r2SCAN run on monoclinic Ag2MgGeS4 (space group Pc) finished: ρ_calc = 4.09 g cm⁻³, formation energy with respect to competing phases = 0 meV/atom, cohesive energy (E_coh) = 3.54 eV/atom
r2SCAN run on NiRh2S4 (space group Fd-3m) finished: ρ_calc = 5.73 g cm⁻³, formation energy with respect to competing phases = -2 meV/atom, cohesive energy (E_coh) = 4.48 eV/atom, DOS(EF) = 0.49 per eV per atom
the study of doping limits (r²SCAN+rVV10, against HSE06's band edges) run on orthorhombic SrAu2SiSe4 (space group I222) finished: EC − EF at the n-type doping limit = 1.20 eV
r2SCAN run on dolomite (CaMg(CO3)2) finished: E_form = -2.3 eV/atom [measured: formation enthalpy -557.29 kcal/mol (298 K)]
r2SCAN run on Ba2Sn3O8 (space group C2/m), (22-1) surface finished: surface energy γ = 0.9 J m⁻²
r2SCAN run on Ga2AlAsTe3 (space group Cm) finished: shear modulus = 26 GPa, Young's modulus of elasticity = 64 GPa
r²SCAN+rVV10 run on orthorhombic YZr2Ga (space group Cmcm) finished: E_form = -0.4 eV/atom
r²SCAN+rVV10 run on triclinic RuSb7Te16F48 (space group P1) (remark: the magnetic order is undecided) finished: maximum local magnetic moment = 1.58 μB, μ0M = 0.03 T, energy gain of the FM state over the most stable alternative spin configuration = 0.0 meV per magnetic atom